DFT results

crystal	symmetry	system	theory	formation energy per atom [eV atom⁻¹]
bismuth plutonium telluride BiPuTe	I4/mmm	-	r2SCAN+rVV10	-1.0
lanthanum cobalt nickel boride LaCoNi$_3$B$_4$	Pc	non-spin-polarized	PBE	-0.4
protactinium(II) oxide (PaO)	Fm$\bar{3}$m	non-spin-polarized	r2SCAN	-2.6
Ho$_2$B$_3$F$_{15}$	C2	-	HSE06	-3.5